Au_3 on TiN(111):O, with O in all sites of the next N layer, most stable structure located, not reacted with the substrate
functional: RPBE
remark: the same calculation in r2SCAN+rVV10 missed its lab check; rests on an intact structure that is metastable against reacting with the surface; an idealized termination
cluster binding energy per atom vs. separated adatoms on the surface (positive = bound): 1.22 eV
E_detach (one atom to an isolated adatom): 1.41 eV
E_f/atom, referenced to the bulk metal: 1.19 eV
cohesive energy per atom of the adsorbed cluster, including its bonding to the surface, vs. free atoms (positive = bound): 1.27 eV

Al_2 on unpassivated Si(100) p(2×2) (buckled-dimer reconstruction), most stable structure located, not reacted with the substrate
functional: rev-vdW-DF2
remark: the same calculation in r2SCAN+rVV10 missed its lab check
cluster binding energy per atom vs. separated adatoms on the surface (positive = bound): 0.51 eV
E_detach (one atom to an isolated adatom): 1.03 eV
E_f/atom, referenced to the bulk metal: -0.11 eV
cohesive energy per atom of the adsorbed cluster, including its bonding to the surface, vs. free atoms (positive = bound): 3.46 eV